First-principles data

When FeV(PO4)2F2 in P-1 is calculated with r2SCAN+U, the 3d-projected electron count per Fe site in the occupied bands is 5.6, the centroid of the occupied Fe 3d PDOS (E_VBM = 0) is -5.87 eV, the 3d-projected electron count per V site in the occupied bands is 2.8, the centroid of the occupied V 3d PDOS (E_VBM = 0) is -4.58 eV, the 3p-projected electron count per P site in the occupied bands is 1.0 and the centroid of the occupied P 3p PDOS (E_VBM = 0) is -5.14 eV.

When RaThAs2 in R-3m is calculated with r2SCAN+rVV10, the 6d-projected electron count per Th site in the occupied bands is 2.4, the 5f-projected electron count per Th site in the occupied bands is 0.5, the centroid of the occupied Th 5f PDOS (E_VBM = 0) is -0.76 eV, the 4s-projected electron count per As site in the occupied bands is 1.6, the centroid of the occupied As 4s PDOS (E_VBM = 0) is -9.15 eV and the 4p-projected electron count per As site in the occupied bands is 4.2.

When cubic Pt₃In₈Ga in Pm-3m, #221 is calculated with r2SCAN, the 4s-projected electron count per Ga site in the occupied bands is 1.1, the occupied Ga 4s band center relative to the Fermi level is -6.48 eV, the 4p-projected electron count per Ga site in the occupied bands is 2.4 and the occupied Ga 4p band center relative to the Fermi level is -3.41 eV.

We ran r2SCAN on orthorhombic LaPd₂In₅ in Immm, #71 and found that its 5d-projected electron count per La site in the occupied bands is 1.9, its occupied La 5d band center relative to the Fermi level is -2.17 eV, its 4f-projected electron count per La site in the occupied bands is 0.2, its occupied La 4f band center relative to the Fermi level is -1.45 eV, its 4d-projected electron count per Pd site in the occupied bands is 9.3 and its occupied Pd 4d band center relative to the Fermi level is -3.51 eV.

When orthorhombic potassium trithionate (K₂S₃O₆) in Pnma, #62 is calculated with r2SCAN, the 3p-projected electron count per K site in the occupied bands is 6.0, the centroid of the occupied K 3p PDOS (E_VBM = 0) is -11.79 eV, the 3p-projected electron count per S site in the occupied bands is 2.4, the centroid of the occupied S 3p PDOS (E_VBM = 0) is -4.26 eV, the 2p-projected electron count per O site in the occupied bands is 4.9 and the centroid of the occupied O 2p PDOS (E_VBM = 0) is -3.53 eV.

When CaSc2Zn9 in R-3m is calculated with r2SCAN, the 3d-projected electron count per Sc site in the occupied bands is 2.2, the occupied Sc 3d band center relative to the Fermi level is -1.48 eV, the 3d-projected electron count per Zn site in the occupied bands is 10 and the occupied Zn 3d band center relative to the Fermi level is -7.54 eV.

We ran r2SCAN+rVV10 on rhombohedral ordered CdTe₀.₅S₀.₅ in R3m, #160 and found that its 4d-projected electron count per Cd site in the occupied bands is 10, its centroid of the occupied Cd 4d PDOS (E_VBM = 0) is -8.52 eV, its 5s-projected electron count per Te site in the occupied bands is 1.9, its centroid of the occupied Te 5s PDOS (E_VBM = 0) is -10.93 eV, its 5p-projected electron count per Te site in the occupied bands is 5.1 and its centroid of the occupied Te 5p PDOS (E_VBM = 0) is -2.12 eV.

We ran r2SCAN on orthorhombic LaFe₁₀Si₂ in Immm, #71 and found that its 3p-projected electron count per Si site in the occupied bands is 3.3 and its occupied Si 3p band center relative to the Fermi level is -4.01 eV.

We ran r2SCAN+rVV10 on C14H8Cu2N14 in P21/c and found that its 1s-projected electron count per H site in the occupied bands is 0.6 and its centroid of the occupied H 1s PDOS (E_VBM = 0) is -5.25 eV.

We ran r2SCAN on LaNi3PdB in P6/mmm and found that its 4d-projected electron count per Pd site in the occupied bands is 9.3, its occupied Pd 4d band center relative to the Fermi level is -3.12 eV, its 2p-projected electron count per B site in the occupied bands is 2.7 and its occupied B 2p band center relative to the Fermi level is -4.36 eV.

When hexagonal Ba₄RhAuZn₂ in P-6m2, #187 is calculated with r2SCAN+rVV10, the 3d-projected electron count per Zn site in the occupied bands is 10 and the occupied Zn 3d band center relative to the Fermi level is -7.44 eV.

We ran r2SCAN on Sc4GeN2S in P-6m2 and found that its 3d-projected electron count per Sc site in the occupied bands is 1.7, its occupied Sc 3d band center relative to the Fermi level is -3.12 eV, its 4s-projected electron count per Ge site in the occupied bands is 1.5, its occupied Ge 4s band center relative to the Fermi level is -8.47 eV, its 4p-projected electron count per Ge site in the occupied bands is 3.0 and its occupied Ge 4p band center relative to the Fermi level is -2.52 eV.

When rhombohedral Li₂TlAgCl₆ in R3, #146 is calculated with r2SCAN, the 6s-projected electron count per Tl site in the occupied bands is 1.1, the centroid of the occupied Tl 6s PDOS (E_VBM = 0) is -6.38 eV, the 6p-projected electron count per Tl site in the occupied bands is 1.3, the 4d-projected electron count per Ag site in the occupied bands is 9.9, the centroid of the occupied Ag 4d PDOS (E_VBM = 0) is -1.51 eV and the 3p-projected electron count per Cl site in the occupied bands is 5.5.

When rhombohedral La₈RhIr₃Au₃ in R-3m, #166 is calculated with r2SCAN, the 5d-projected electron count per La site in the occupied bands is 2.0, the occupied La 5d band center relative to the Fermi level is -2.43 eV, the 4f-projected electron count per La site in the occupied bands is 0.2, the occupied La 4f band center relative to the Fermi level is -2.30 eV, the 4d-projected electron count per Rh site in the occupied bands is 8.4 and the occupied Rh 4d band center relative to the Fermi level is -2.69 eV.

We ran r2SCAN on orthorhombic Sc₂IrAuGa₄ in Amm2, #38 and found that its 4s-projected electron count per Ga site in the occupied bands is 1.1, its occupied Ga 4s band center relative to the Fermi level is -7.04 eV, its 4p-projected electron count per Ga site in the occupied bands is 2.4 and its occupied Ga 4p band center relative to the Fermi level is -3.51 eV.

We ran r2SCAN+rVV10 on monoclinic RbGdCl₄ in P2/c, #13 and found that its 4p-projected electron count per Rb site in the occupied bands is 6.0, its centroid of the occupied Rb 4p PDOS (E_VBM = 0) is -8.24 eV, its 5d-projected electron count per Gd site in the occupied bands is 1.6, its 4f-projected electron count per Gd site in the occupied bands is 7.1, its centroid of the occupied Gd 4f PDOS (E_VBM = 0) is -3.24 eV and its 3p-projected electron count per Cl site in the occupied bands is 5.5.

We ran r2SCAN on MnCo in Pmm2 and found that its 3d-projected electron count per Mn site in the occupied bands is 5.7, its occupied Mn 3d band center relative to the Fermi level is -2.90 eV, its 3d-projected electron count per Co site in the occupied bands is 7.8 and its occupied Co 3d band center relative to the Fermi level is -2.50 eV.

When TmTiO3Cl in C2/m is calculated with r2SCAN, the 5d-projected electron count per Tm site in the occupied bands is 1.2, the centroid of the occupied Tm 5d PDOS (E_VBM = 0) is -2.34 eV, the 3d-projected electron count per Ti site in the occupied bands is 1.9, the centroid of the occupied Ti 3d PDOS (E_VBM = 0) is -2.83 eV, the 2p-projected electron count per O site in the occupied bands is 4.9 and the centroid of the occupied O 2p PDOS (E_VBM = 0) is -1.92 eV.

When GdHTe in P-6m2 is calculated with r2SCAN, the 5d-projected electron count per Gd site in the occupied bands is 2.1, the 4f-projected electron count per Gd site in the occupied bands is 7.1, the centroid of the occupied Gd 4f PDOS (E_VBM = 0) is -4.77 eV, the 1s-projected electron count per H site in the occupied bands is 1.2, the centroid of the occupied H 1s PDOS (E_VBM = 0) is -3.09 eV and the 5s-projected electron count per Te site in the occupied bands is 1.6.

When monoclinic CaAu₂Zn₃ in C2/m, #12 is calculated with r2SCAN, the 5d-projected electron count per Au site in the occupied bands is 9.8, the occupied Au 5d band center relative to the Fermi level is -5.04 eV, the 3d-projected electron count per Zn site in the occupied bands is 10 and the occupied Zn 3d band center relative to the Fermi level is -7.66 eV.

When Pd5In2Sb in I4/mmm is calculated with r2SCAN, the 4d-projected electron count per Pd site in the occupied bands is 9.4, the occupied Pd 4d band center relative to the Fermi level is -2.96 eV, the 5s-projected electron count per In site in the occupied bands is 1.0, the occupied In 5s band center relative to the Fermi level is -6.67 eV, the 5p-projected electron count per In site in the occupied bands is 2.0 and the occupied In 5p band center relative to the Fermi level is -3.91 eV.

When monoclinic Cs₂Li₂GeCl₆ in C2/m, #12 is calculated with r2SCAN+rVV10, the 5p-projected electron count per Cs site in the occupied bands is 6.0, the centroid of the occupied Cs 5p PDOS (E_VBM = 0) is -7.15 eV, the 4s-projected electron count per Ge site in the occupied bands is 2.0, the centroid of the occupied Ge 4s PDOS (E_VBM = 0) is -5.50 eV, the 4p-projected electron count per Ge site in the occupied bands is 1.5 and the 3p-projected electron count per Cl site in the occupied bands is 5.7.

We ran r2SCAN on BiCuOTe in P4/nmm and found that its 2p-projected electron count per O site in the occupied bands is 4.8, its centroid of the occupied O 2p PDOS (E_VBM = 0) is -4.96 eV, its 5s-projected electron count per Te site in the occupied bands is 1.8, its centroid of the occupied Te 5s PDOS (E_VBM = 0) is -11.80 eV, its 5p-projected electron count per Te site in the occupied bands is 4.7 and its centroid of the occupied Te 5p PDOS (E_VBM = 0) is -3.29 eV.

When orthorhombic La₂Cu₂Ga in Cmmm, #65 is calculated with r2SCAN, the 4s-projected electron count per Ga site in the occupied bands is 1.2, the occupied Ga 4s band center relative to the Fermi level is -5.94 eV, the 4p-projected electron count per Ga site in the occupied bands is 2.1 and the occupied Ga 4p band center relative to the Fermi level is -1.48 eV.

When C4H5ClN2O4 in P21/c is calculated with r2SCAN+rVV10, the 2p-projected electron count per C site in the occupied bands is 2.8, the centroid of the occupied C 2p PDOS (E_VBM = 0) is -4.76 eV, the 1s-projected electron count per H site in the occupied bands is 0.7, the centroid of the occupied H 1s PDOS (E_VBM = 0) is -6.07 eV, the 2p-projected electron count per O site in the occupied bands is 4.7 and the centroid of the occupied O 2p PDOS (E_VBM = 0) is -2.48 eV.

We ran r2SCAN on monoclinic MgPd₃Pt₂ in P2₁/m, #11 and found that its 4d-projected electron count per Pd site in the occupied bands is 9.4, its occupied Pd 4d band center relative to the Fermi level is -2.64 eV, its 5d-projected electron count per Pt site in the occupied bands is 9.1 and its occupied Pt 5d band center relative to the Fermi level is -3.03 eV.

When tetragonal BaLa₂CdO₅ in I4/mcm, #140 is calculated with r2SCAN, the 4d-projected electron count per Cd site in the occupied bands is 9.9, the centroid of the occupied Cd 4d PDOS (E_VBM = 0) is -7.14 eV, the 2p-projected electron count per O site in the occupied bands is 5.0 and the centroid of the occupied O 2p PDOS (E_VBM = 0) is -1.62 eV.

When tetragonal Ni₆RhZn in P4/mmm, #123 is calculated with r2SCAN, the 3d-projected electron count per Ni site in the occupied bands is 8.8, the occupied Ni 3d band center relative to the Fermi level is -2.19 eV, the 4d-projected electron count per Rh site in the occupied bands is 8.4, the occupied Rh 4d band center relative to the Fermi level is -3.31 eV, the 3d-projected electron count per Zn site in the occupied bands is 10 and the occupied Zn 3d band center relative to the Fermi level is -7.43 eV.

When orthorhombic Mg₂Zr₃Ag₂ in Cmmm, #65 is calculated with r2SCAN, the 4d-projected electron count per Zr site in the occupied bands is 3.1, the occupied Zr 4d band center relative to the Fermi level is -1.42 eV, the 4d-projected electron count per Ag site in the occupied bands is 9.8 and the occupied Ag 4d band center relative to the Fermi level is -5.46 eV.

When monoclinic Co₅Ni in C2/m, #12 is calculated with r2SCAN, the 3d-projected electron count per Co site in the occupied bands is 7.7, the occupied Co 3d band center relative to the Fermi level is -2.99 eV, the 3d-projected electron count per Ni site in the occupied bands is 8.8 and the occupied Ni 3d band center relative to the Fermi level is -2.46 eV.

When trigonal Ba₆Pt₂Zn in P-31m, #162 is calculated with r2SCAN, the 5p-projected electron count per Ba site in the occupied bands is 6.0, the occupied Ba 5p band center relative to the Fermi level is -14.36 eV, the 5d-projected electron count per Pt site in the occupied bands is 9.5, the occupied Pt 5d band center relative to the Fermi level is -3.03 eV, the 3d-projected electron count per Zn site in the occupied bands is 10 and the occupied Zn 3d band center relative to the Fermi level is -7.40 eV.

We ran r2SCAN+rVV10 on tetragonal Cu₂MnSiTe₄ in I-42m, #121 and found that its 3d-projected electron count per Cu site in the occupied bands is 9.8, its centroid of the occupied Cu 3d PDOS (E_VBM = 0) is -2.29 eV, its 3d-projected electron count per Mn site in the occupied bands is 5.4, its centroid of the occupied Mn 3d PDOS (E_VBM = 0) is -3.62 eV, its 3p-projected electron count per Si site in the occupied bands is 2.5 and its 5s-projected electron count per Te site in the occupied bands is 1.8.